Computed values

Calculations on the (100) surface of CuZn2Al (space group I4/mmm) (5.6 Å film) with HSE06 (remark: doubtful: it includes the strain energy of another functional's geometry) yield a surface formation energy of 1.0 J/m2.